GGA-PBEsol run on diffusive transport of sulfur along the Σ3[1-10](112) symmetric tilt GB in molybdenum (bcc) (remark: the same calculation in r2SCAN missed its lab check) finished: segregation energy relative to the most stable site in bulk Mo (negative = favourable) = -0.53 eV
GGA-PBEsol run on F diffusion along the coincidence interface of Mo(110) with Ti-terminated TiN(111), matched at 14:13 surface cells, rotated by 0.8°, TiN strained by 0.2% and -2.7% (remark: the same calculation in r2SCAN missed its lab check; an idealized interface) finished: segregation energy relative to the most stable site in bulk Mo (negative = favourable) = -2.82 eV